Relaxed structures from a DFT study of these cases:
- a Si dangling bond (backed by three O) with added NH2 near the interface of SiO2 on Si0.75Ge0.25(001) strained to Si
- a Si dangling bond (backed by three O) near the interface of SiO2 on Si0.75Ge0.25(001) strained to Si

They can include metastable forms and reference structures, such as a clean host or a free molecule. Learned potentials proposed many of the starting structures, and made any amorphous part.

A periodic cell (Ge20H7NO69Si113), relaxed in HSE06:
210
Lattice="10.8886 0 0 0 10.8886 0 0.5327 0.1803 30.2467" pbc="T T T"
O 2.83 8.198 0.181
O 8.332 2.719 0.276
Si 4.413 4.137 0.642
Si 1.669 7.108 0.617
Si 1.291 1.274 0.721
Si 3.948 9.321 0.651
Si 7.255 1.574 0.773
Si 7.472 7.386 0.786
Si 9.162 9.114 0.758
Si 9.449 3.785 0.858
Si 2.828 5.429 1.864
Si 2.828 0.035 1.987
Si 8.331 5.529 1.99
Si 0.106 8.208 1.982
Si 5.595 8.207 1.958
Si 5.684 2.776 2.055
Si 8.299 10.856 2.1
Si 0.061 2.609 2.185
Si 4.219 1.409 3.328
Si 1.515 4.074 3.323
Si 4.216 6.784 3.273
Si 7.003 4.153 3.404
Si 9.71 6.812 3.388
Si 1.478 9.553 3.359
Si 6.865 9.556 3.415
Si 9.621 1.283 3.523
Si 2.885 2.765 4.715
Si 2.881 8.176 4.663
Si 8.306 8.193 4.715
Ge 5.515 0.028 4.79
Si 8.318 2.76 4.781
Ge 0.152 5.412 4.764
Ge 5.541 5.45 4.751
Ge 0.129 10.824 4.847
Ge 1.545 6.836 6.135
Ge 6.953 6.844 6.149
Si 4.162 9.505 6.144
Ge 1.526 1.4 6.154
Ge 6.938 1.414 6.178
Si 4.197 4.081 6.162
Si 9.669 4.062 6.18
Si 9.615 9.48 6.197
Si 2.877 5.448 7.544
Si 8.312 5.431 7.52
Si 5.549 8.198 7.529
Si 11.01 8.155 7.532
Si 2.852 10.875 7.532
Si 8.298 10.888 7.547
Si 11.019 2.729 7.558
Si 5.555 2.76 7.55
Si 4.191 1.384 8.868
Si 9.642 1.373 8.914
Si 1.519 4.071 8.892
Si 6.957 4.085 8.897
Si 4.21 6.835 8.908
Si 9.657 6.793 8.878
Si 1.484 9.515 8.884
Si 6.922 9.537 8.893
Si 8.3 8.163 10.213
Si 2.887 2.74 10.264
Si 8.303 2.747 10.289
Ge 5.578 5.44 10.285
Ge 11.008 5.406 10.268
Si 2.853 8.202 10.272
Ge 5.529 10.912 10.267
Ge 10.999 10.861 10.29
Si 9.599 9.472 11.638
Ge 1.539 1.371 11.673
Ge 6.895 1.417 11.702
Si 4.222 4.069 11.686
Si 9.658 4.065 11.698
Ge 1.517 6.794 11.673
Ge 6.981 6.834 11.691
Si 4.166 9.569 11.677
Si 11.041 2.719 13.036
Si 10.937 8.108 13.004
Si 5.555 8.237 12.988
Si 8.229 10.818 12.979
Si 2.917 5.43 13.061
Si 8.337 5.431 13.087
Si 2.861 10.904 13.129
Si 5.535 2.784 13.155
Si 9.613 1.287 14.236
Si 1.422 9.434 14.311
Si 1.556 4.054 14.394
Si 4.269 6.886 14.363
Si 6.878 9.525 14.417
Si 6.976 4.136 14.49
Si 9.643 6.802 14.488
Si 4.181 1.421 14.552
Si 10.894 10.751 15.577
Si 8.376 2.649 15.675
Si 2.808 8.157 15.692
Ge 11.092 5.411 15.794
Ge 5.771 5.741 15.833
Si 8.259 8.211 15.794
Si 3.015 2.97 15.936
Ge 5.58 10.916 15.89
O 1.059 0.877 16.313
Si 10.072 3.618 16.955
Si 7.302 1.166 17.129
Si 4.202 4.6 17.068
Si 1.812 6.572 17.108
Si 3.962 9.611 17.083
Si 9.408 9.752 17.073
Si 0.801 2.008 17.441
O 2.307 2.624 17.43
Ge 6.935 7.175 17.502
O 3.024 5.604 17.632
O 8.368 10.907 17.624
H 3.031 10.536 17.784
O 5.022 3.984 18.332
H 9.625 4.002 18.305
O 6.809 2.026 18.423
O 1.093 7.212 18.418
O 9.988 8.96 18.387
Si 5.335 8.567 18.609
O 11.195 1.238 18.773
Si 6.318 3.412 19.095
O 7.543 4.48 19.154
O 9.588 6.428 19.197
Si 10.629 7.681 19.155
Si 8.011 6.029 19.39
O 5.931 9.855 19.454
O 4.748 7.545 19.758
Si 10.919 1.254 20.36
O 5.835 3.107 20.589
O 11.047 8.166 20.637
O 9.333 1.191 20.731
O 0.665 2.62 20.902
O 4.651 0.789 21.015
O 7.754 6.324 20.979
Si 5.644 10.411 20.951
O 0.705 10.796 20.972
O 3.253 2.965 21.235
Si 4.564 7.679 21.365
Si 4.712 2.345 21.454
O 1.604 4.974 21.621
Si 10.941 9.454 21.606
O 7.045 10.889 21.565
O 3.043 7.278 21.723
Si 8.597 0.259 21.844
Si 1.784 3.357 21.791
O 4.933 9.206 21.778
O 9.363 9.725 21.862
O 5.528 6.686 22.185
Si 7.017 6.117 22.412
Si 2.328 6.084 22.544
O 6.973 4.56 22.87
O 5.208 2.528 22.985
O 0.792 9.167 23.003
O 8.729 0.965 23.281
O 1.526 2.839 23.293
O 3.468 5.268 23.349
O 1.318 6.694 23.634
O 7.696 6.961 23.615
Si 6.193 3.502 23.827
H 1.947 3.266 24.043
Si 0.655 8.062 24.173
O 10.005 7.759 24.462
Si 8.091 1.22 24.732
O 7.196 2.565 24.67
O 5.316 4.346 24.892
Si 3.916 5.137 24.884
Si 8.582 7.231 24.941
H 3.183 10.777 24.973
O 7.193 10.817 25.166
O 1.353 8.574 25.512
O 2.73 4.25 25.552
O 4.07 6.587 25.554
O 9.323 1.471 25.744
O 8.743 5.835 25.761
O 7.966 8.385 25.907
N 2.761 10.823 25.884
O 5.454 8.831 25.957
Si 6.888 9.569 26.163
H 3.094 0.719 26.418
O 0.75 2.743 26.411
Si 2.122 9.457 26.626
Si 4.535 7.681 26.654
Si 10.155 2.253 26.876
Si 2.031 3.609 26.857
O 9.343 3.62 27.232
Si 8.975 5.203 27.234
O 3.234 8.42 27.258
O 3.132 2.65 27.557
O 5.312 4.171 27.663
O 6.914 10.205 27.66
O 5.381 6.851 27.772
O 1.116 9.947 27.802
O 1.649 4.805 27.856
O 10.193 6.031 27.937
O 5.354 1.466 28.002
O 10.361 1.184 28.082
O 7.605 5.402 28.06
Si 4.574 2.855 28.263
Si 6.025 5.475 28.338
Si 6.153 0.253 28.737
Si 0.585 5.55 28.812
Si 11.037 10.771 28.794
O 9.931 9.76 29.427
O 1.38 6.75 29.54
H 7.725 7.324 29.6
O 5.117 10.217 29.568
O 7.224 0.964 29.707
O 4.399 3.167 29.841
O 10.917 4.481 29.875
O 5.774 5.387 29.943
H 2.381 2.399 29.999
O 0.965 0.367 30.097
